RPBE//r2SCAN+rVV10 run on bulk ScF3 (Pm-3m), etch reaction ScF3(s) + 2 PEt3(g) → ScF3(PEt3)2(g) (remark: only r2SCAN+rVV10 has a lab check's verdict) finished: ΔE_rxn per atom removed (overall reaction) = 0.93 eV
HSE06-D3(BJ)//r2SCAN+rVV10 run on β-PbF2(111), reaction Pb* + 2 F* + 2 Zn(C2H5)2(g) → Pb vacancy + Pb(C2H5)2(g) + 2 ZnF(C2H5)(g) at a top Pb atom (originally bonded to 7 F), 1.35 nm² cell (remark: r2SCAN+rVV10 missed its lab check on which materials etch; may include a rearrangement of the surface; the vacancy's form may be peculiar to r2SCAN+rVV10) finished: ΔE_rxn per atom removed (overall reaction) = 3.67 eV
r2SCAN+rVV10 run on (001) SnF₄ surface, reaction Sn* + 4 F* + 2 Zn(C2H5)2(g) → Sn vacancy + SnF2(C2H5)2(g) + 2 ZnF(C2H5)(g) at a top Sn atom (originally bonded to 6 F), periodic surface cell, 1.65 nm² in area (remark: this method missed its lab check on which materials etch) finished: ΔE_rxn per atom removed (overall reaction) = 3.01 eV
RPBE//r2SCAN+rVV10 run on (110) CuCl surface, reaction Cu* + Cl* + 2 N2H4(g) → Cu vacancy + CuCl(N2H4)2(g) at a top Cu atom (originally bonded to 3 Cl), periodic surface cell, 1.60 nm² in area (remark: not checked against measurements; the whole slab distorted, so it may not be the real surface) finished: ΔE_rxn per atom removed (overall reaction) = -0.19 eV
RPBE//r2SCAN+rVV10 run on HfF₄(100) + 1 HfF₄ unit, reaction Hf* + 4 F* + 4 SiBr4(g) → HfBr4(g) + 4 SiFBr3(g) at the added Hf atom (originally bonded to 6 F), periodic surface cell, 1.52 nm² in area (remark: r2SCAN+rVV10 missed its lab check on which materials etch) finished: ΔE_rxn per atom removed (overall reaction) = -1.02 eV
r2SCAN+rVV10 run on ZrF₄ in its bulk form (C2/c), etch reaction ZrF4(s) + en(g) → ZrF4(en)(g) (en = ethylenediamine) finished: ΔE_rxn per atom removed (overall reaction) = 0.69 eV
rev-vdW-DF2//r2SCAN+rVV10 run on F-terminated m-HfO₂(-111) (18.3 F nm⁻²), reaction Hf* + 4 F* + 3 SiBr4(g) → Hf vacancy + HfFBr3(g) + 3 SiFBr3(g) at a top Hf atom (originally bonded to 6 F; already out on the surface, 6.3 Å from its lattice site), restructured surface, 1.31 nm² supercell (remark: r2SCAN+rVV10 missed its lab check on which materials etch; the surface has many rebuilt forms, and lower ones may exist; the surface is metastable, as it has a lower form) finished: ΔE_rxn per atom removed (overall reaction) = 1.23 eV
HSE06-D3(BJ)//r2SCAN+rVV10 run on (01-12) surface of α-AlF₃ at its pentacoordinate site, reaction Al* + 3 F* + 2 Hacnac(g) → Al vacancy + AlF(acnac)2(g) + 2 HF(g) (acnac = 4-iminopent-2-en-2-olate) at a top Al atom (originally bonded to 5 F), periodic surface cell, 1.92 nm² in area (remark: r2SCAN+rVV10 missed its lab check on which materials etch) finished: ΔE_rxn per atom removed (overall reaction) = 4.33 eV